Calculated properties

formula	case	functional	remark	avg. bond length (stretching bonds) [angstrom]
clean Si(111)-2×2 with adatoms	band of the Si-C stretch of CH3 bonded to Si (mixed with the wag of SiH2 bonded to C and Si; one mode per cell) at the reacting site after the step SiH3CH3(g) → SiH2CH3* + H* (at an adatom and the nearest rest atom (bare Si and bare Si)), lateral cell size 1.5 nm²	GGA-PBEsol	the product may have lower forms	1.875